DFT results

r2SCAN+SOC gives neutral Hᵢ in Al₃Ga₂InSb₆ (Cm, monoclinic) (36-atom cell, from the pure elements) (remark: doubtful: it includes the strain energy of another functional's geometry) an energy of formation of 1.5 eV.